DFT results

Formula & Functional & Remark & Result \\
\hline
amorphous-SiO$_{2}$/mostly crystalline HfO$_{2}$ interface with an oxide layer of Y at a dose of 10.9×10¹⁴ cations per cm² & r2SCAN with HSE06's opening & a learned potential made the glass; this method failed its lab check & calculated slab gap 4.951 eV \\
film of SiO$_{2}$(001) [I$\bar{4}$2d] on tetragonal AgLaOS(001) & r2SCAN+rVV10 & - & work of separation 0.51 J/m²; shortest distance across 2.12 Å; interface dipole 1.48 eV \\
film of rhombohedral AlF$_{3}$(01$\bar{1}$2) on δ-NbN(100) & r2SCAN+rVV10 & this method missed its lab check & electronic permittivity of the film along the normal 1.98 \\
In$_{0.4375}$Al$_{0.25}$Ga$_{0.3125}$P/Ge interface on a (110) GaAs substrate & HSE06+SOC & - & hole barrier from the first layer into the second -1.162 eV; calculated first layer's gap 2.205 eV; calculated second layer's gap 0.711 eV \\